We ran HSE06 on the vacancy–Ge complex (V_N–Ge_Al) in AlN (aluminum nitride) (spin magnetic moments of 0 and 1 μB in charge states 0 and -1, respectively, metastable in charge state 0) (remark: one charge is never the lowest (negative U); from an extrapolated curve; such barriers missed their lab check, and real ones can be far lower) and found that its classical capture barrier from the configuration-coordinate curves (electron capture at charge 0) is 0.00 eV.